DFT results

* bare cubic TaN(100), distorted, Mo atom (in F6Mo; bonded to 6 F, and to N and Ta of the surface) of reacted MoF6 (split into F5Mo (on N and Ta) and F (on Ta)), coverage 0.65 per nm²: r2SCAN+rVV10 (remark: the thin slab distorts; the surface is metastable, as it has a lower form; other products may be lower) shortest Mo–F bond length 1.87 Å, largest bond length d(Mo–F) 2.34 Å, bond length between adsorbate Mo and surface N 2.27 Å, bond length between adsorbate Mo and surface Ta 2.54 Å, height relative to the topmost heavy atom of the surface before adsorption 1.8 Å
* F-terminated amorphous Al$_2$O$_3$ (7.2 F nm⁻²), Mo atom (in F6Mo; bonded to 6 F, and to O of the surface) of reacted MoF6 (turned into F6MoO (with O from the slab, on Al)), coverage 0.90 × 10¹⁴ cm⁻²: r2SCAN+rVV10 (remark: one small patch, and a learned potential made the glass; the surface is metastable, as it has a lower form; other products may be lower) shortest Mo–F bond length 1.84 Å, largest bond length d(Mo–F) 2.18 Å, bond length between adsorbate Mo and surface O 1.64 Å, height relative to the topmost heavy atom of the surface before adsorption 0.0 Å